Simulation summary

regular Si-O bond near the Si4O5N2/Si(001) interface, 1.4 Å into the amorphous Si4O5N2 from interface 1, total charge 0, reaction: among the atoms of Si-O + H2O, a step that breaks O-H and forms Si-O and O-H; r2SCAN+rVV10 (remark: one path at one site in one model; a more direct path may be much lower; not checked against measurements); barrier for the forward reaction: 1.93 eV; reverse barrier: 1.03 eV
gas-phase ion-pair formation e⁻ + V(NtBu)I3 → V(NtBu)I2⁺ + I⁻ + e⁻; ωB97M-V//ωB97X-D3(BJ) (remark: not checked against measurements); thermochemical threshold at 0 K: 7.31 eV
H-covered Ge(111), reaction SiCl2(g) + H* → SiHCl2* (insertion in a surface bond) at a surface Ge atom, 1.25 nm² cell; transition-state theory on RPBE//r2SCAN+rVV10 (remark: not checked against measurements); log10(rate/s⁻¹) per free site from the gas at 1 Torr, 300 °C: -4.7; log10(rate/s⁻¹) per free site from the gas at 1 Torr, 400 °C: -3.7; log10(rate/s⁻¹) per free site from the gas at 1 Torr, 500 °C: -3.0
amorphous 3:2:1 indium-gallium-zinc oxide, O atom (neighbours Ga at 1.88 Å (which has 4 O), Ga at 1.93 Å (4 O), In at 2.13 Å (6 O); 1.45 Å from the defect) at an O vacancy (charge +2; the missing O was bonded to 1 In and 2 Ga; nearest metals Ga at 1.7 Å, In at 2.3 Å, Ga at 2.9 Å, Ga at 3.0 Å and In at 3.5 Å); r2SCAN (remark: such values missed their lab check; a learned potential made the glass); C_Q (e²qQ/h) of ¹⁷O: 6.35 MHz; quadrupole asymmetry parameter η: 0.54
Ti3SiC2 [P63/mmc], Zn on Ti's site, the lowest of the inequivalent sites; optB86b-vdW on r2SCAN geometries (remark: not checked against measurements); defect formation energy of dissolved Zn, chemical potentials fixed by bulk Zn and bulk Ti: 3.74 eV
a-InZnO (In:Zn = 2:1), In atom (with a share of the trapped electrons; neighbours O at 2.13, 2.17 and 2.25 Å; nearest metal Zn at 2.65 Å; 4.25 Å from the defect) at interstitial H (charge -1; as a hydroxyl; nearest metals Zn at 2.4 Å, Zn at 2.5 Å, Zn at 2.5 Å, Zn at 2.6 Å and In at 3.0 Å); LAK on r2SCAN geometries (remark: such values missed their lab check, which had only other elements; a learned potential made the glass; it may ionize in a larger cell; metals trap two of the electrons, and in HSE06 such forms are almost never as stable as charge +1; the sign means little, as η is near 1); QCC C_Q for In-115: 273 MHz; quadrupole asymmetry parameter η: 0.96
monoclinic-phase (001) HfO2 on top of a-SiO2, O atom (bonded to 4 Hf at 2.11 to 2.32 Å; 2.5 Å from the defect's centre; 2.5 Å into the monoclinic HfO2 from the interface) at an O vacancy (charge 0; 3.5 Å into the monoclinic HfO2 from the interface) in a stack; HSE06 ΔSCF (remark: atoms' shifts narrowly missed their lab check; one small model of the interface); O 1s BE shift vs. the mean BE inside defect-free m-HfO2: 0.64 eV
reaction Si2H6* → SiH3SiH2* + H* on Si-terminated tetragonal WSi2(112) precovered with 4.8 CH3 per nm², simulation cell of 1.24 nm² in the surface plane; optB88-vdW//rev-vdW-DF2 (remark: not checked against measurements; the layer rearranges into a higher form than its reference, and a lower one may exist); ΔrE for separately adsorbed species: 0.27 eV